Crystal, Symmetry, Case, Theory, Remark, Result
Hf2MoPt, "P4/mmm, tetragonal", "neutral Pt_Hf, 32 atoms per supercell", r²SCAN, -, D(E) averaged from about 0.4 eV below to about 0.4 eV above EF 0.670 states/eV per atom
Mo4ReS9Te, Cm, -, r²SCAN, -, D(E) averaged from about 0.4 eV below to about 0.4 eV above EF 0.401 states/eV per atom; spin polarization around the Fermi energy 7.24 %; highest spin magnetic moment among all atomic sites 0.402 μB
Rh2MoWO10, Pmm2, -, AM05, -, D(E) averaged from about 0.4 eV below to about 0.4 eV above EF 0.361 states/eV per atom; spin polarization around the Fermi energy 8.01 %; highest spin magnetic moment among all atomic sites 0.169 μB
La2OY2, "P4/mmm, tetragonal", "neutral V_O, 30 atoms per supercell", HSE06, -, D(E) averaged from about 0.4 eV below to about 0.4 eV above EF 0.805 states/eV per atom
PtAuGa2, P-3m1, -, HSE06, -, D(E) averaged from about 0.4 eV below to about 0.4 eV above EF 0.307 states/eV per atom
SSe4TeTi3, "Cm, monoclinic", -, rev-vdW-DF2, -, D(E) averaged from about 0.4 eV below to about 0.4 eV above EF 0.413 states/eV per atom; mixing energy relative to Ti3S5Te and Ti3Se5Te in the P31m structure -1.965 meV atom⁻¹
In3Se8Sn3, "R-3m, rhombohedral", -, r2SCAN+D3(BJ), -, D(E) averaged from about 0.4 eV below to about 0.4 eV above EF 0.377 states/eV per atom
MgO8Rh3Zn2, "R-3m, rhombohedral", "neutral V_O (next to 1 Mg, 2 Rh and 1 Zn), 28 atoms per supercell", HSE06, "doubtful: the run may have ended in a false, metastable or unconverged electronic or spin state", D(E) averaged from about 0.4 eV below to about 0.4 eV above EF 0.235 states/eV per atom
Hf6TiZr2, "Amm2, orthorhombic", -, HSE06, -, D(E) averaged from about 0.4 eV below to about 0.4 eV above EF 0.651 states/eV per atom; mixing energy relative to TiZr8 and TiHf8 in the P6/mmm structure -14.09 meV atom⁻¹
AgAu5, "P-6m2, hexagonal", -, r²SCAN, doubtful, D(E) averaged from about 0.4 eV below to about 0.4 eV above EF 0.307 states/eV per atom
Au5CuMn, "P4/mmm, tetragonal", "neutral C_i, 28 atoms per supercell", HSE06, -, D(E) averaged from about 0.4 eV below to about 0.4 eV above EF 0.256 states/eV per atom; spin polarization around the Fermi energy 6.20 %; M_tot per cell 17.71 μB; highest spin magnetic moment among all atomic sites 4.577 μB
La2AgSi, P21/m, "neutral La-on-Ag antisite, 32-atom cell", LDA, -, D(E) averaged from about 0.4 eV below to about 0.4 eV above EF 0.968 states/eV per atom